Calculated properties

Formula, Symmetry, System, Theory, "Single-atom (Einstein) wavenumber (stiffest axis, with all other atoms held) [cm-1]"
quartz (silicon(IV) oxide), P3221, "native oxygen interstitial (O_i), charge +1, C1 symmetry, atom: the defect's O, with 1 O and 1 Si as neighbours", RPBE at r2SCAN's lattice, 817